Calculated properties

We ran PBEsol+D3(BJ) on a sheet of Sb2Se3 [Pnma] (2 layers) and found that its calculated minimum vertical band gap is 0.832 eV. Experimentally, bulk Sb2Se3 (orthorhombic, Pnma) has a smallest direct gap of 1.17 eV (298 K).